Sc2IrAg (space group Immm)
functional: PBEsol
electronic density of states near the Fermi level (within about 0.4 eV): 0.624 states/eV per atom
maximum phonon frequency at Γ (simulation cell): 273.3 cm-1

LaRh2NiB (space group No. 123)
functional: LAK
electronic density of states near the Fermi level (within about 0.4 eV): 0.207 states/eV per atom

Sc2SeS (space group No. 160)
functional: AM05
electronic density of states near the Fermi level (within about 0.4 eV): 0.359 states/eV per atom

V3Zn6Al2Ga (space group No. 12), (001)-plane biaxial strain: -1.5%
functional: optB86b-vdW
electronic density of states near the Fermi level (within about 0.4 eV): 0.386 states/eV per atom

TiSnPt2Se8 (space group P2/m)
functional: LDA
electronic density of states near the Fermi level (within about 0.4 eV): 0.296 states/eV per atom

ZrPtSTe3 (space group Pm)
functional: PBEsol
electronic density of states near the Fermi level (within about 0.4 eV): 0.279 states/eV per atom

In2Ga2Sb3As (space group P4mm)
functional: r2SCAN
electronic density of states near the Fermi level (within about 0.4 eV): 0.353 states/eV per atom
maximum phonon frequency at Γ (simulation cell): 205.8 cm-1

Pt4Mg3In5 (space group No. 215)
functional: r2SCAN
electronic density of states near the Fermi level (within about 0.4 eV): 0.431 states/eV per atom

AlCd (space group No. 187), (1+1) SL
functional: HSE06
remark: doubtful: differences from other cells or methods may come from unequal k-meshes, smearings or other settings
electronic density of states near the Fermi level (within about 0.4 eV): 0.393 states/eV per atom

GeSb3 (space group No. 166)
functional: r2SCAN
remark: doubtful
electronic density of states near the Fermi level (within about 0.4 eV): 0.328 states/eV per atom
enthalpy of mixing ΔH_mix with respect to pure R-3m antimony and R-3m germanium: 14.86 meV atom⁻¹

Ag4Cu4Bi3Sb (space group No. 215)
functional: r²SCAN+rVV10
electronic density of states near the Fermi level (within about 0.4 eV): 0.356 states/eV per atom

V10InGa (space group No. 12)
functional: r2SCAN
electronic density of states near the Fermi level (within about 0.4 eV): 0.901 states/eV per atom